{"compound": "AlBaGa", "space_group": "#129", "system": "(100) surface, film thickness 11.1 Å", "method": "rSCAN", "work function [eV]": 2.78}